Computed values

Ta3S4 (P63/m, hexagonal) by DFT (r2SCAN) → width of the hyperbolic energy window 0.08 eV, chroma C* 1, L* 71, CIELAB a* 0.00, b* (yellowness/blueness) 1, lowest plasma energy Ep over electric-field directions 0.97 eV
Y5Sn2Se5 (I4/mmm, tetragonal) by DFT (r2SCAN) → width of the hyperbolic energy window 0.65 eV, chroma C* 12, L* 61, CIELAB a* 9, b* (yellowness/blueness) 8, lowest plasma energy Ep over electric-field directions 0.41 eV
Hf7C5Cl4 (P3m1, trigonal) by DFT (r2SCAN) → width of the hyperbolic energy window 0.14 eV, chroma C* 4, L* 61, CIELAB a* -2, b* (yellowness/blueness) -3, lowest plasma energy Ep over electric-field directions 0.17 eV
Ta2NbRh (Fm-3m) by DFT (r2SCAN) → width of the hyperbolic energy window 0.00 eV, chroma C* 3, L* 87, CIELAB a* -3, b* (yellowness/blueness) 2, lowest plasma energy Ep over electric-field directions 3.92 eV